Simulation summary

Within r2SCAN meta-GGA, an O atom (bonded to 2 In and 1 Ga; 1.91 Å from the defect) at interstitial H (charge -1; as a hydroxyl; nearest metals Ga at 2.3 Å, Zn at 2.4 Å, In at 2.6 Å, Zn at 2.9 Å and In at 3.0 Å) in amorphous InGaZnO4 of low density (4.75 g/cm³) (remark: such values missed their lab check; a learned potential made the glass; metals trap two of the electrons, and in HSE06 such forms are almost never as stable as charge +1) is found to have a C_Q(¹⁷O) of 4.68 MHz and an electric-field-gradient (EFG) asymmetry η of 0.67.